Computed values

* ordered Ga$_{0.25}$Al$_{0.75}$P (P$\bar{4}$3m, cubic), iridium dopant on a gallium site (Ir$_{\mathrm{Ga}}$), ordered alloy: HSE06 hybrid DFT (remark: a charge may not be stable) highest stable charge 2 e
* HfO2 (P42/nmc), Co on Hf's site: DD-RSH-CAM (remark: a further charge may be stable; this method missed its lab check) highest stable charge 7 e
* α-MoTe$_2$, gallium dopant on a molybdenum site (Ga$_{\mathrm{Mo}}$): r²SCAN+rVV10 with HSE06 band edges (remark: this method missed its lab check) highest stable charge 1 e
* orthorhombic Sb2Se3 (Pnma), interstitial As: HSE06 hybrid DFT (remark: a lower state may be missing; a further charge may be stable; this method missed its lab check) highest stable charge 3 e
* InAlP2 (P-4m2), interstitial Li: HSE06 hybrid DFT (remark: a lower state may be missing; this method missed its lab check) highest stable charge 1 e, lowest stable charge 0.00 e
* monoclinic As2Se3 (P21/c), Pt on As's site, on the 4e site with 3 Se neighbours at a mean 2.42 Å: DD-RSH-CAM highest stable charge 1 e, lowest stable charge -3 e
* clausthalite (PbSe), boron dopant on a lead site (B$_{\mathrm{Pb}}$): HSE06 hybrid DFT (remark: this method missed its lab check) highest stable charge 1 e, lowest stable charge 0.00 e
* wurtzite BeO (P6$_3$mc, hexagonal), erbium dopant on a beryllium site (Er$_{\mathrm{Be}}$): HSE06 hybrid DFT (remark: the carriers may be the host's own; this method missed its lab check) highest stable charge 1 e
* ordered In$_{0.75}$Al$_{0.25}$As (P$\bar{4}$3m, cubic), vanadium dopant on an aluminum site, ordered alloy: DD-RSH-CAM (remark: this method missed its lab check) highest stable charge 0.00 e, lowest stable charge -1 e
* tausonite (SrTiO$_3$), silver dopant on a titanium site (Ag$_{\mathrm{Ti}}$): DD-RSH-CAM (remark: a further charge may be stable) highest stable charge 1 e, lowest stable charge -3 e
* hafnon (HfSiO$_4$), phosphorus dopant on an oxygen site (P$_{\mathrm{O}}$): r²SCAN with HSE06 band edges (remark: this method missed its lab check) highest stable charge 7 e
* ordered Mg$_{0.25}$Zn$_{0.75}$Se (P$\bar{4}$3m, cubic), palladium dopant on a magnesium site (Pd$_{\mathrm{Mg}}$), ordered alloy: HSE06 hybrid DFT highest stable charge 1 e, lowest stable charge -1 e
* MgAl$_2$O$_4$ spinel (Fd$\bar{3}$m, cubic), calcium dopant on a magnesium site (Ca$_{\mathrm{Mg}}$): r²SCAN with HSE06 band edges highest stable charge 1 e, lowest stable charge 0.00 e
* luzonite-type Ga₀.₇₅Al₀.₂₅As, substitutional bismuth impurity at the aluminum site, ordered alloy: HSE06 hybrid DFT highest stable charge 2 e, lowest stable charge 0.00 e
* ordered Mg$_{0.5}$Zn$_{0.5}$Se (P$\bar{4}$m2, tetragonal), titanium dopant on a zinc site (Ti$_{\mathrm{Zn}}$), ordered alloy: DD-RSH-CAM (remark: this method missed its lab check) highest stable charge 2 e, lowest stable charge 0.00 e
* ZrSiO$_4$ (I4$_1$/amd, tetragonal), palladium interstitial defect (Pd$_{\mathrm{i}}$): DD-RSH-CAM (remark: a further charge may be stable; a lower state may be missing; this method missed its lab check) highest stable charge 4 e